Computed values

Calculations on a (112̄0)-oriented MgPb₂S₂Se surface (space group No. 156) (8.1 Å film) with WC (remark: doubtful: it includes the strain energy of another functional's geometry) yield a surface energy of 0.54 J/m2.
Calculations on a (100)-oriented K₂PtH₄ surface (space group No. 136) (11.1 Å film) with TM (remark: doubtful: it includes the strain energy of another functional's geometry) yield a surface energy of 0.27 J/m2.